{"formula": "(001)-oriented B20 manganese monosilicide surface", "sg": "#198", "case": "8.9 Å thick film", "xc": "PET-OMat-S (machine-learned potential)", "γ_surf [J/m²]": 2.07}
{"formula": "B1 gallium(III) phosphide", "xc": "GGA-PBEsol", "calculated energy gap [eV]": 0.00, "experiment": "GaP (phase not stated): band gap 2.32 eV (77 K)"}